Calculated properties

r2SCAN run on LiAcIrO5 (C2/c) finished: mean spins with what they induce (Ir) = 2.7 μB
r2SCAN run on Hf3Mn3Ge2Si (P-62m) finished: mean spins with what they induce (Mn) = 2.7 μB
r2SCAN run on MgFeAl4 (Pmma) finished: mean spins with what they induce (Fe) = 0.94 μB
r²SCAN+U+rVV10 run on Cs2CrCl5 (P4/mmm) finished: mean spins with what they induce (Cr) = 3 μB
r²SCAN+U run on CuGa2O(SeO3)3 (Pmna) finished: mean spins with what they induce (Cu) = 1 μB
r²SCAN+U run on NiPO4 (P2_1/c) finished: mean spins with what they induce (Ni) = 3 μB
r2SCAN run on LuTi2Ga4 (I4/mmm) finished: mean spins with what they induce (Ti) = 0.84 μB
r2SCAN run on TiVGeC (P63mc) finished: mean spins with what they induce (V) = 0.47 μB
r2SCAN run on RhO2 (P4_2/mnm) finished: mean spins with what they induce (Rh) = 0.70 μB
r²SCAN+rVV10 run on CrGeS3 (R-3) finished: mean spins with what they induce (Cr) = 3 μB
r2SCAN run on Ni2InO4 (Fd-3m) finished: mean spins with what they induce (Ni) = 1.49 μB
r2SCAN run on LaFeC (Fmmm) (remark: With all its spins parallel, the crystal lies 16 meV per spin above this order in r2SCAN+rVV10, which is far less than in the model. So its spins don't follow the model, and none of these values can be relied on) finished: mean spins with what they induce (Fe) = 0.90 μB
r2SCAN run on Zr6RuCl15 (Im-3m) finished: mean spins with what they induce (Zr) = 0.16 μB, mean spins with what they induce (Ru) = 0.04 μB
r2SCAN run on FeOF (P2_1/c) finished: mean spins with what they induce (Fe) = 4.68 μB
r2SCAN run on YFeAl5 (P4/mmm) finished: mean spins with what they induce (Fe) = 1.28 μB
r²SCAN+U run on HfGeMoO6 (P4_2nm) finished: mean spins with what they induce (Mo) = 2 μB
r²SCAN+U run on CoNb2O6 (P4_2/mnm) finished: mean spins with what they induce (Co) = 3 μB
r2SCAN run on Zr2CuAl3 (P63/mmc) finished: mean spins with what they induce (Zr) = 0.70 μB
r2SCAN run on KAg2MoCl8 (P-1) finished: mean spins with what they induce (Mo) = 1 μB
r2SCAN run on TiMnGe (P-62m) finished: mean spins with what they induce (Mn) = 2.59 μB
r2SCAN run on Ba3TiP3 (Cmce) finished: mean spins with what they induce (Ti) = 0.77 μB
r2SCAN run on BaCo2Sn2O7 (C2/m) finished: mean spins with what they induce (Co) = 2.91 μB
r2SCAN run on MgIrNbO6 (P42nm) finished: mean spins with what they induce (Ir) = 1.78 μB
r2SCAN run on ZnPtSbO6 (P-31c) finished: mean spins with what they induce (Pt) = 0.96 μB